Computed values

ruthenium cobalt silicide (RuCo7Si8) in R3 / AM05 / density of states within about 0.4 eV of the Fermi level: 0.552 states/eV per atom